Simulation summary

r2SCAN predicts that Fe2TiO5 (space group Cmcm) has a ΔHf of -2.3 eV per atom. In the lab, it shows a formation enthalpy of -1753.5 kJ/mol (pseudobrookite, 298 K).